* lacunar spinel V4GeSe8 (F-43m, cubic): DFT-HSE06 net spin moment 0.5 μ_B/atom
* IrRh3, (111) film, about 11 Å thick, with Co for the outermost Ir: DFT-r2SCAN net spin moment 0.4 μ_B/atom